Simulation summary

Calculations on an In atom (with a share of the trapped electrons; neighbours O at 2.15, 2.25, 2.50 and 2.52 Å; nearest metal Zn at 2.70 Å; 2.47 Å from the defect) at an O vacancy holding one H (charge -1; as H on metal; the missing O was bonded to 1 In, 1 Ga and 1 Zn; nearest metals Zn at 1.6 Å, Ga at 2.0 Å, In at 2.5 Å, Ga at 3.2 Å and Zn at 3.7 Å) in amorphous InGaZnO4 of low density (4.75 g/cm³) with r2SCAN meta-GGA (remark: a learned potential made the glass; metals trap two of the electrons, and in HSE06 such forms are almost never as stable as charge +1) yield an additional s electron count in the atom's sphere compared with its defect-free value of 0.21.